Q: What does RPBE give for grain-boundary diffusion of Zr along the Σ11 (113)[1-10] symmetric tilt boundary of fcc Al (remark: the same calculation in r2SCAN missed its lab check)?
A: The ΔE for moving the solute from its most stable bulk Al site to the segregation site (negative = downhill) is -0.33 eV.